DFT results

With r2SCAN meta-GGA, we obtain for the (001) face of Ac6NiI10 (actinium nickel iodide) in P-1 a r²SCAN adsorption energy E_ads of molecularly adsorbed H2 of -0.06 eV.
With r2SCAN meta-GGA, we obtain for the (100) surface of KMoO3 in Pm-3m a r²SCAN adsorption energy E_ads of molecularly adsorbed H2 of -0.22 eV.
With r2SCAN meta-GGA, we obtain for the (102) face of ZnAl2SnAs4 (zinc aluminum tin arsenide) in I-42m a r²SCAN adsorption energy E_ads of molecularly adsorbed H2 of -0.06 eV.
Calculations on the (103) face of Na3Sr2TaO6 (sodium strontium tantalum oxide) in Fddd with r2SCAN meta-GGA yield a r²SCAN adsorption energy E_ads of molecularly adsorbed H2 of -0.10 eV.
Calculations on the (212) face of Ni2Cu2Zn3Ge (nickel copper zinc germanide) in Pmmn with r2SCAN meta-GGA yield a r²SCAN adsorption energy E_ads of molecularly adsorbed H2 of -0.17 eV.
With r2SCAN meta-GGA, we obtain for the NbSc15Bi12Ca16S20(01-18) surface in R3m a r²SCAN adsorption energy E_ads of molecularly adsorbed H2 of -0.32 eV.
Calculations on the (103) face of HoGa2 (holmium digallide) in Imma with r2SCAN meta-GGA yield a r²SCAN adsorption energy E_ads of molecularly adsorbed H2 of -0.24 eV.
Calculations on the (101) face of Sr3SiO5 (tristrontium silicate) in P4/ncc with r2SCAN meta-GGA yield a r²SCAN adsorption energy E_ads of molecularly adsorbed H2 of -0.16 eV.
With r2SCAN meta-GGA, we obtain for the (110) face of Ga7RhO12 (gallium rhodium oxide) in P-1 a r²SCAN adsorption energy E_ads of molecularly adsorbed H2 of -0.89 eV.
With r2SCAN meta-GGA, we obtain for the (100) face of CuV2O4 (copper vanadium oxide) in Fd-3m a r²SCAN adsorption energy E_ads of molecularly adsorbed H2 of -0.16 eV.
With r2SCAN meta-GGA, we obtain for the (100) face of Na3SrNb4O12 (sodium strontium niobium oxide) in Im-3 a r²SCAN adsorption energy E_ads of molecularly adsorbed H2 of -0.15 eV.
With r2SCAN meta-GGA, we obtain for the (130) face of NbTcO4 (niobium technetium oxide) in Pbcn a r²SCAN adsorption energy E_ads of molecularly adsorbed H2 of -0.54 eV.
Calculations on the Th2CN(10-14) surface in R-3m with r2SCAN meta-GGA yield a r²SCAN adsorption energy E_ads of molecularly adsorbed H2 of -0.15 eV.
With r2SCAN meta-GGA, we obtain for the (010) surface of ScSn in Cmcm a r²SCAN adsorption energy E_ads of molecularly adsorbed H2 of -0.25 eV.
Calculations on the (001) face of Ho3CoI3 (holmium cobalt iodide) in P21/m with r2SCAN meta-GGA yield a r²SCAN adsorption energy E_ads of molecularly adsorbed H2 of -0.06 eV.
With r2SCAN meta-GGA, we obtain for the (100) face of La3MgO (lanthanum magnesium oxide) in Pm-3m a r²SCAN adsorption energy E_ads of molecularly adsorbed H2 of -0.22 eV.
With r2SCAN meta-GGA, we obtain for the (021) face of ZrGe2 (zirconium digermanide) in Cmcm a r²SCAN adsorption energy E_ads of molecularly adsorbed H2 of -0.11 eV.
Calculations on the (111) surface of CoGaAl2 in P42/mnm with r2SCAN meta-GGA yield a r²SCAN adsorption energy E_ads of molecularly adsorbed H2 of -0.70 eV.
With r2SCAN meta-GGA, we obtain for the (001) face of Ba2Ca2Cu3O8 (barium calcium copper oxide) in I4/mmm a r²SCAN adsorption energy E_ads of molecularly adsorbed H2 of -0.08 eV.
Calculations on the (010) face of Zr-Pd-Cu-Au compound Zr5Pd5Cu2Au8 in P2/c with r2SCAN meta-GGA yield a r²SCAN adsorption energy E_ads of molecularly adsorbed H2 of -0.36 eV.
Calculations on the PdCo9Ni4Y26Si13I25(0001) surface in R3 with r2SCAN meta-GGA yield a r²SCAN adsorption energy E_ads of molecularly adsorbed H2 of -0.18 eV.
With r2SCAN meta-GGA, we obtain for the (001) face of Y4Se5 (yttrium selenide) in I4/m a r²SCAN adsorption energy E_ads of molecularly adsorbed H2 of -0.17 eV.
Calculations on the Sc2CSb(10-14) surface in R-3m with r2SCAN meta-GGA yield a r²SCAN adsorption energy E_ads of molecularly adsorbed H2 of -0.16 eV.
With r2SCAN meta-GGA, we obtain for the (001) surface of YbNiInGa in Pnma a r²SCAN adsorption energy E_ads of molecularly adsorbed H2 of -0.12 eV.
With r2SCAN meta-GGA, we obtain for the Bi6NiY5La2SrS2(10-116) surface in R3m a r²SCAN adsorption energy E_ads of molecularly adsorbed H2 of -0.67 eV.
Calculations on the (0001) surface of Pd2Ta5Mo2N6 in R3m with r2SCAN meta-GGA yield a r²SCAN adsorption energy E_ads of molecularly adsorbed H2 of -0.28 eV.
With r2SCAN meta-GGA, we obtain for the (111) face of AcN2 (actinium nitride) in C2/c a r²SCAN adsorption energy E_ads of molecularly adsorbed H2 of -0.14 eV.
Calculations on the (0001) face of Ba7Ta6O21 (barium tantalum oxide) in P63/mmc with r2SCAN meta-GGA yield a r²SCAN adsorption energy E_ads of molecularly adsorbed H2 of -0.11 eV.
With r2SCAN meta-GGA, we obtain for the (110) face of Li-Pd-Cu-Sn compound LiPdCuSn in F-43m a r²SCAN adsorption energy E_ads of molecularly adsorbed H2 of -0.06 eV.
Calculations on the (010) surface of M'-YTaO4 in P2/c with r2SCAN meta-GGA yield a r²SCAN adsorption energy E_ads of molecularly adsorbed H2 of -0.11 eV.
With r2SCAN meta-GGA, we obtain for the (131) surface of YNiSi3 in Cmmm a r²SCAN adsorption energy E_ads of molecularly adsorbed H2 of -0.46 eV.
With r2SCAN meta-GGA, we obtain for the MgGeTa2Mo2O12(100) surface in Cmmm a r²SCAN adsorption energy E_ads of molecularly adsorbed H2 of -0.21 eV.